| compound | space group | method | result |
|---|---|---|---|
| Au3TaTe4 | P-43m | r2SCAN and r2SCAN+rVV10 | highest polar longitudinal frequency 191 cm-1 |
| WSeS | P-3m1 | r2SCAN+rVV10 | mean linear thermal expansion (100 K) 4.7 ppm/K; mean linear thermal expansion (200 K) 6.6 ppm/K; mean linear thermal expansion (300 K) 7.2 ppm/K; mean linear thermal expansion (400 K) 7.5 ppm/K; mean linear thermal expansion (500 K) 7.6 ppm/K; mean linear thermal expansion (700 K) 7.8 ppm/K |